Crystal; System; Theory; Remark; Result
4H-carborundum; O(i)-O(i) associate, 4H polytype, charge 0, Cs symmetry; HSE06 at r2SCAN's lattice; -; "shortest O–C bond length at the defect 1.381 Å; 2nd shortest O–C bond length at the defect 1.408 Å"
(2×2)-O_hcp/Ru(0001) at θ_O = 0.25; "O atom (in C9H9O3Ru; bonded to C, and to Ru of the surface; one of 2 alike) of the adsorbed product of the step Ru(dmbd)(CO)3 → C9H9O3Ru* + H* (Ru(dmbd)(CO)3 dissociates at a C-H bond of one of the diene's methyls; dmbd = 2,3-dimethylbutadiene), coverage 0.99 per nm²"; r2SCAN+rVV10; the product may have lower forms; "internuclear distance of the oxygen-carbon bond 1.25 Å; O–Ru bond length to the surface 2.11 Å; z coordinate relative to the highest non-hydrogen atom of the slab without adsorbate 0.8 Å"
β-Si3N4(0001) with 6.0 F and 6.0 NH per nm²; "O atom (in C4H12HfO4; bonded to C and Hf; one of 2 alike) of reacted Hf(OMe)4 (turned into C4H12FHfO4 (with F from the slab, on Si)), coverage 0.67 per nm²"; r2SCAN+rVV10; other products may be lower; "internuclear distance of the oxygen-carbon bond 1.39 Å; internuclear distance of the oxygen-hafnium bond 1.94 Å; z coordinate relative to the highest non-hydrogen atom of the slab without adsorbate 2.8 Å"
NiSi(010) (clean surface, Pnma indexing, b = shortest axis); "O atom (in C3H5O; bonded to C, and to Si of the surface; accepting an H bond from O) of reacted EtCOOH (split into C3H5O (on Ni and Si) and OH (on Si)), coverage 0.89 per nm²"; r2SCAN+rVV10; "the thin slab distorts; the surface is metastable, as it has a lower form; other products may be lower"; "internuclear distance of the oxygen-carbon bond 1.39 Å; O–Si bond length to the surface 1.69 Å; acceptor···H separation in the H bond accepted from O–H 2.04 Å; z coordinate relative to the highest non-hydrogen atom of the slab without adsorbate 1.4 Å"